DFT results

Compound  Case  Theory  Remark  Result
amorphous Si3N4 with surface densities of 4.3 NH2 and 4.3 NH per nm²  reaction SiMe2Cl2 → SiC2H6Cl* + Cl* (SiMe2Cl2 = dichlorodimethylsilane), 1.16 nm² surface unit cell  HSE06-D3(BJ)//r2SCAN+rVV10  not checked against measurements; its edge-sharing tetrahedra may be unusually reactive; one patch of a glass that a learned potential made; the slab has a lower form  reaction energy from the separated reactants to the adsorbed products -1.03 eV
SiH adsorbed on Si-terminated C54-TiSi2(111) precovered with 17.6 Si per nm²  1.36 nm² cell  rev-vdW-DF2  the surface itself rearranges; the layer rearranges into a lower form than its reference; an adsorbed state may be short-lived; the layer has a lower arrangement that the search missed; the search may have missed a lower arrangement of the layer  net atoms-in-molecules (AIM) charge of the adsorbate 0.11 e; work-function difference between the surface with and without the adsorbate -0.16 eV; highest harmonic wavenumber of the adsorbate 2104 cm^-1
iPrOH adsorbed on diamond(100)-(2×1), with one H on each dimer atom  molecularly adsorbed at 0.99 per nm²  r2SCAN+rVV10  -  net QTAIM charge of the adsorbate -0.01 e; vacuum level shift ΔE_vac due to adsorption 0.23 eV
bare W(110) versus amorphous Si3N4 with 4.3 NH2 and 4.3 NH per nm²  initial uptake of tetrakis(dimethylamido)hafnium after the inhibitor bis(dimethylamino)dimethylsilane (100 Pa; a full layer wherever it stays), precursor partial pressure 10 Pa  transition-state theory on optB88-vdW//r2SCAN+rVV10 (no better than guessing on published processes)  r2SCAN+rVV10 missed its lab check on sticking probabilities; first steps on ideal surfaces, not a film's selectivity; one patch of a glass that a learned potential made; the slab has a lower form; this approach missed its lab check on selectivity; uptake on W(110) may be too high  log10 of the W(110)/Si3N4 uptake rate ratio at 150 °C -19.2; log10 of the W(110)/Si3N4 uptake rate ratio at 250 °C -15.9; log10 of the W(110)/Si3N4 uptake rate ratio at 350 °C -13.3